DFT results

Calculations on an O atom (bonded to 1 In, 1 Ga and 1 Zn; to 1 In, 1 Ga and 2 Zn without the defect; 2.91 Å from the defect) at an O vacancy holding two H (charge +2; as one H on metal and a hydroxyl; the missing O was bonded to 1 In and 2 Zn; nearest metals Zn at 1.9 Å, Zn at 2.0 Å, In at 2.1 Å, In at 3.3 Å and Ga at 3.4 Å) in amorphous In-Ga-Zn oxide (In:Ga:Zn = 3:1:2) with r²SCAN (remark: not checked against measurements; a learned potential made the glass; without the cell's charged background, about 0.2 eV higher per unit of positive charge; with the core hole its sign may differ) yield an initial-state O 1s binding-energy shift (relative to its element's mean in the defect-free film) of 0.39 eV and an initial-state O 1s binding-energy shift (relative to the same atom without the defect) of 0.25 eV.